First-principles data

[r2SCAN] LiPdGa2 (Fm-3m): absorption cross section per unit volume of a small sphere in water from 400 to 700 nm = 14 μm²/μm³, absorption cross section per unit volume of a small sphere in water from 700 to 1350 nm = 5.9 μm²/μm³